trititanic acid (space group No. 12); r2SCAN+rVV10; mean Bader charge on titanium atoms: 2.34 e; mean Bader charge on oxygen atoms: -1.18 e; mean Bader charge on hydrogen atoms: 0.63 e
Zr₂Mn₃Ru (space group No. 194); r2SCAN; mean Bader charge on zirconium atoms: 1.31 e; mean Bader charge on manganese atoms: -0.31 e; mean Bader charge on ruthenium atoms: -1.70 e
clinohedrite (CaZnSiO₄·H₂O); r2SCAN; mean Bader charge on calcium atoms: 1.64 e; mean Bader charge on zinc atoms: 1.35 e; mean Bader charge on hydrogen atoms: 0.63 e; mean Bader charge on silicon atoms: 3.30 e; mean Bader charge on oxygen atoms: -1.51 e
BaPr2ZnS5 (space group I4/mcm); r2SCAN; mean Bader charge on barium atoms: 1.54 e; mean Bader charge on praseodymium atoms: 1.96 e; mean Bader charge on zinc atoms: 0.94 e; mean Bader charge on sulfur atoms: -1.28 e